Simulation summary

wurtzite GaN in P63mc, Fe on Ga's site, charge 0, spin 5/2, about C3v symmetry, nucleus: Ga with 4 N at 1.95 to 1.96 Å, 5.18 Å from the atom with the most spin | hybrid DFT (HSE06) (remark: the isotropic part lacks core polarization) | smallest-magnitude principal value of the ⁶⁹Ga hyperfine tensor: -0.54 MHz | ⁶⁹Ga principal hyperfine coupling constant (second largest in magnitude): -0.86 MHz | principal value of A(⁶⁹Ga) with the greatest magnitude: -0.86 MHz
monoclinic Ga2O3, Ga_i, charge +2, spin 1/2, about Cs symmetry, nucleus: Ga with 4 O at 1.86 to 2.00 Å and 1 Ga at 2.49 Å, part of the defect, 2.49 Å from the atom with the most spin | hybrid DFT (HSE06) (remark: this charge is never the stable one; the isotropic part lacks core polarization) | smallest-magnitude principal value of the ⁶⁹Ga hyperfine tensor: 871 MHz | ⁶⁹Ga principal hyperfine coupling constant (second largest in magnitude): 878 MHz | principal value of A(⁶⁹Ga) with the greatest magnitude: 1016 MHz